When a Ga atom (neighbours O at 1.82, 1.85 and 1.91 Å; H at 1.60 Å; nearest metal In at 2.94 Å; 1.6 Å from the defect) at an O vacancy holding one H (charge 0; as H on metal; the missing O was bonded to 1 In and 2 Ga; nearest metals Ga at 2.0 Å, Ga at 2.3 Å, In at 2.4 Å, In at 2.7 Å and In at 3.5 Å) in non-crystalline In-Ga oxide of metal composition In:Ga = 1:1 is calculated with HSE06 on r2SCAN geometries (remark: a learned potential made the glass; this form is never the stable one in HSE06), the net s spin on the atom (in its PAW sphere) is 0.007 electrons, the net p spin on the atom (in its PAW sphere) is 0.010 electrons and the net d spin on the atom (in its PAW sphere) is 0.002 electrons.